1. tetragonal LiBe₂SiGe in P4/nmm, No. 129, -0.5% (001) biaxial strain: MACE-MPA-0 (machine-learned potential) cell volume per atom 14.2 Å^3/atom
2. BiSbTe₃, two-dimensional crystal, +1.6% in-plane biaxial strain: HSE06@PBE E_vac − E_CBM 4.29 eV